{"compound": "chlorinated α-Al2O3(0001), with 5.1 terminal Cl and 5.1 bridging OH per nm²", "system": "Al atom (in C4H10AlO; bonded to O and C, and to 3 O of the surface) of the adsorbed product of the step O-H* + AlMe2(OiPr) → O-AlMe(OiPr)* + CH4, coverage 0.73 per nm²", "method": "r2SCAN ΔSCF on r2SCAN+rVV10 geometries", "remark": "not checked against measurements; the product may have lower forms", "core-level Al 2p3/2 binding-energy shift (relative to Al bonded to O and 2 C in gaseous AlMe2(OiPr)) [eV]": 1.79, "initial-state part of the Al 2p3/2 shift (relative to Al bonded to O and 2 C in gaseous AlMe2(OiPr)) [eV]": 2.93, "final-state (screening) part of the Al 2p3/2 shift (relative to Al bonded to O and 2 C in gaseous AlMe2(OiPr)) [eV]": -1.14}
{"compound": "AlN(0001) with 75% F coverage relative to the top-layer Al sites", "system": "surface Al atom (bonded to F and 3 N; 1.7 Å below the adsorbate-free surface's top heavy atom) beside intact adsorbed NH3, areal coverage of 1.00 per square nanometer", "method": "HSE06 ΔSCF on r2SCAN+rVV10 geometries", "remark": "its lab check passed, but had no case like this; the slab has an unscreened polarization field; the slab's own field lowers the top's lines by roughly 0.55 eV against the substrate's; a bond of the surface opens", "core-level Al 2p3/2 binding-energy shift (relative to the substrate's own line) [eV]": -0.21}
{"compound": "α-cristobalite SiO2 (101) with silanol number αOH = 4.9 nm⁻² (single silanols)", "system": "Al atom (bonded to 3 C, and to O of the surface) of intact adsorbed Al(iPr)3, areal coverage of 0.61 per square nanometer", "method": "PBEsol ΔSCF on r2SCAN+rVV10 geometries", "remark": "not checked against measurements", "core-level Al 2p3/2 binding-energy shift (relative to Al bonded to 3 C in gaseous Al(iPr)3) [eV]": -1.37}